Calculated properties

Formula & Space group & Functional & Result \\
\hline
LiYbPb & P-6m2 & r2SCAN meta-GGA & states at the Fermi level per eV per atom of its element (Yb 5d) 0.14; states at the Fermi level per eV per atom of its element (Yb 4f) 3.38; states at the Fermi level per eV per atom of its element (Pb 6s) 0.005; states at the Fermi level per eV per atom of its element (Pb 6p) 0.16 \\
Ba1 Ga2 Rh1 Zn1 & P4/mmm, No. 123 & r2SCAN meta-GGA & electrons per atom (filled shells, Ga 4s) 1.4; band centre from the Fermi level (filled shells, Ga 4s) -6.41 eV; electrons per atom (filled shells, Ga 4p) 2.3; band centre from the Fermi level (filled shells, Ga 4p) -2.67 eV \\
Cl4 W1 & P-1, No. 2 & r2SCAN+U+rVV10 & elastic constant (C45) 1.7 GPa; elastic constant (C46) 0.6 GPa; elastic constant (C56) -2.1 GPa \\
Ca1 Ge1 O5 Pd1 & C2/c, No. 15 & r2SCAN meta-GGA & calculated least direct gap 0.57 eV \\
NbPd12Zn3 & P4/mmm & r2SCAN meta-GGA & resistivity times mean free path along worst axis 23.8 ×10⁻¹⁶ Ω m² \\
Ag1 Cu7 & Cmmm, No. 65 & r2SCAN meta-GGA & plasma frequency 8.60 eV; rms Fermi velocity 11.0 ×10⁵ m/s; resistivity times mean free path 7.50 ×10⁻¹⁶ Ω m²; lowest plasma frequency 8.54 eV; highest plasma frequency 8.72 eV; resistivity times mean free path along best axis 7.35 ×10⁻¹⁶ Ω m² \\
Au1 La2 Te1 & Cmcm, No. 63 & r2SCAN+rVV10 & width of hyperbolic range 0.00 eV; mean interband ε2 from 800 to 2500 nm 28 \\
Ag2 Ge1 S3 & P2₁/c, No. 14 & r2SCAN + spin-orbit coupling & valence spin splitting 0.00 meV; valence spin splitting coefficient α 0.00 eV Å; conduction spin splitting 0.00 meV; conduction spin splitting coefficient α 0.00 eV Å \\
Ba3 Mg1 O9 Pu2 & P-3m1, No. 164 & r2SCAN meta-GGA & net magnetic moment 0.00 μB per atom \\
Hf2 N6 Y1 Zr3 & C2/m, No. 12 & r2SCAN meta-GGA & reflectance (450 nm) 61 %; reflectance (550 nm) 88 %; reflectance (633 nm) 92 %; reflectance (650 nm) 92 % \\
N3 Sc1 W1 & P2₁/m, No. 11 & r2SCAN meta-GGA & mean Bader charge (Sc) 2.00 e; mean Bader charge (W) 2.56 e; mean Bader charge (N) -1.52 e \\
B1 Fe2 Pt6 & Fm-3m, No. 225 & r2SCAN meta-GGA & volume 14.3 Å³ per atom \\
Co(IO₃)₂·4H₂O & P2₁/c, No. 14 & r2SCAN+rVV10 & electron mass (at 4° from the normal to the ab plane) 49 m_e \\
C8 Re3 U5 & P4/mbm, No. 127 & r2SCAN meta-GGA & unscreened plasma energy of free electrons 1.74 eV; least unscreened plasma energy over polarisations 1.59 eV; lowest plasmon 18.17 eV; sunlight absorbed by an opaque piece 47 %; daylight through a 10 nm film 25 %; width of hyperbolic range 0.00 eV \\
Co3 Pd1 & P6₃/mmc, No. 194 & r2SCAN meta-GGA & permittivity at 633 nm (ε1) -15; permittivity at 633 nm (ε2) 37 \\
Cu1 Mn1 O3 S1 Sr2 & P4/nmm, No. 129 & r2SCAN meta-GGA & colour CIELAB (L*) 48; colour CIELAB (a*) 0.00; colour CIELAB (b*) -2; colour CIELAB (C*) 2 \\
Co3 Ge1 & P6₃/mmc, No. 194 & r2SCAN meta-GGA & reflectance (450 nm) 58 %; reflectance (550 nm) 61 %; reflectance (633 nm) 63 %; reflectance (650 nm) 63 % \\
Ni3 Rh3 Se8 & R-3m, No. 166 & r2SCAN meta-GGA & states at the Fermi level 0.54 per eV per atom \\
Pt2SnGe & Pmmn & r2SCAN meta-GGA & elastic constant (C11) 201 GPa; elastic constant (C12) 95.9 GPa; elastic constant (C13) 138 GPa; elastic constant (C22) 341 GPa; elastic constant (C23) 100 GPa; elastic constant (C33) 194 GPa \\
As1 Gd1 O1 Zn1 & P4/nmm, No. 129 & HSE06 hybrid DFT & calculated band gap 1.78 eV \\
Cl5 Cs1 Mn1 Zn1 & C2/c, No. 15 & r2SCAN+U+rVV10 & net magnetic moment 0.00 μB per atom \\
Ca1 Pt1 Zn3 & Cmcm, No. 63 & r2SCAN meta-GGA & reflectance (450 nm) 68 %; reflectance (550 nm) 77 %; reflectance (633 nm) 76 %; reflectance (650 nm) 76 % \\
B2 Mg1 O6 Pt1 & R-3, No. 148 & r2SCAN meta-GGA & gap slope with pressure 10.9 meV/GPa; calculated gap slope with log volume -1.70 eV; calculated least direct gap slope with log volume -2.60 eV; hydrostatic bulk modulus 157 GPa \\
Ca1 Ir2 Si1 Ti1 & I-4m2, No. 119 & r2SCAN meta-GGA & absorption of a small sphere in water (400 to 700 nm) 12 μm²/μm³; absorption of a small sphere in water (700 to 1350 nm) 6.8 μm²/μm³ \\